Q: What does r2SCAN meta-GGA give for Ba$_{2}$Cu$_{2}$CoO$_{2}$S$_{2}$ (I4/mmm)?
A: The specific heat c$_{v}$ at 298 K is 0.370 J/(g K).

Q: What does r2SCAN meta-GGA give for La$_{2}$MgPtO$_{6}$ (R-3)?
A: The specific heat c$_{v}$ at 298 K is 0.333 J/(g K).

Task: estimate the r²SCAN+U+rVV10 result for NiAl$_{2}$Cl$_{8}$ (nickel tetrachloroaluminate) (C2/c).
Answer: specific heat c$_{v}$ at 298 K 0.616 J/(g K)

Task: estimate the r2SCAN meta-GGA result for Li$_{2}$SO$_{4}$·H$_{2}$O (P2$_{1}$).
Answer: specific heat c$_{v}$ at 298 K 1.14 J/(g K)